Simulation summary

Calculations on the Ag-In-Sn compound Ag5In4Sn (space group Cm) ((010) biaxial strain, ε∥ = +2%, ε⊥ = 0) with r2SCAN yield a DOS within ~0.2 eV of EF of 0.330 states/eV per atom and a mean biaxial stress (tension positive) of 2.403 GPa.
Calculations on ordered Hf0.5Ti0.5O2 (space group I4_1md) with GW (G0W0@PBE) yield a calculated E_gap of 3.89 eV. Measurements on Hf0.5Ti0.5O2 (orthorhombic, Pbcn) find an optical gap of 3.42 eV (film, annealed, indirect allowed transition, XPS Hf:Ti 0.38:0.62, optical absorption).
With LDA, we obtain for Y3C2Br (space group P-3m1) (+1.5% biaxial strain in the (0001) plane) (remark: without LO-TO splitting) an ω_max(Γ) of 534 cm^-1.
With PBE, we obtain for cadmium zirconium oxide (CdZrO3) (space group R3c) (uniaxial strain ∥ [1-100]: +1.5%) an average electron effective mass of 0.42 mₑ.
Calculations on Sr2GeReO6 (space group P-3m1) with PBEsol (remark: not the ground state) yield a cell volume per atom of 13.5 A^3/atom.
Calculations on a sheet of W3S5Te with GFN1-xTB (tight binding) yield an orientationally averaged effective hole mass (harmonic average) of 0.900 mₑ.
Calculations on nickel manganese antimonide (NiMnSb) (space group I-4m2) (with the lattice vectors of AuMnSb) with WC yield a DOS within ~0.4 eV of EF of 0.636 states/eV per atom and a maximum spin magnetic moment on a single atom of 4.162 Bohr magnetons. Measurements on unstrained NiMnSb (half-Heusler, F-43m) find an ordered moment of 3.85 μB (for Mn, spin moment only, XMCD sum rules).
Calculations on ordered W0.5Mo0.5N (space group P3m1) (-3% (0001) biaxial strain) with PET-OMat-S (machine-learned potential) yield a cell volume per atom of 9.8 A^3/atom.
With mBJ, we obtain for ordered PbZr0.5Ti0.5O3 (space group P4/mmm) (with the lattice vectors of Ba2ZrTiO6) an orientationally averaged effective hole mass (harmonic average) of 0.581 mₑ.
With PBE+D3(BJ), we obtain for ordered In0.75Ga0.25Se0.75S0.25 (space group P3m1) (-1.6% (0001) biaxial strain) an energy relative to the unstrained structure of 4.143 meV atom⁻¹ and a mean biaxial stress (tension positive) of -1.498 GPa.
Calculations on a sheet of cadmium iodide (CdI2) with PBEsol+D3(BJ)+SOC yield a calculated Eg (direct) of 2.498 eV.
With HSE03, we obtain for cubic LaCoO3 (space group Pm-3m) (remark: doubtful) a maximum spin magnetic moment on a single atom of 0.006 Bohr magnetons.
With vdW-DF, we obtain for Al3B5N8 (space group P3m1) a DOS within ~0.4 eV of EF of 0.175 states/eV per atom.
With PBEsol, we obtain for InGa2PBi2 (space group I-4m2) (-1.5% (001) biaxial strain) an energy relative to the unstrained structure of 2.929 meV atom⁻¹ and a mean biaxial stress (tension positive) of -0.993 GPa.
With PBE, we obtain for titanium tantalum aluminum carbide (Ti5TaAl2C4) (space group P3m1) (+2.4% (0001) biaxial strain) a DOS within ~0.4 eV of EF of 0.322 states/eV per atom.
Calculations on perovskite LaLuO3 with PET-MAD-S 1.6 (machine-learned potential) yield a cell volume per atom of 14.4 A^3/atom.